Computed values

compound & system & functional & effective coordination number (ECN) of Pr & mean Pr bond length [angstrom] & effective coordination number (ECN) of Hf & mean Hf bond length [angstrom] & effective coordination number (ECN) of O & mean O bond length [angstrom] \\
\hline
HfO₂:Pr (18.8 cat%) in the monoclinic P21/c phase with compensating V_O on 4.69% of sites & stress-free, one quasi-random Hf26Pr6O61 cell & r2SCAN+rVV10 & 6.5 & 2.369 & 6.3 & 2.119 & 3.2 & 2.141 \\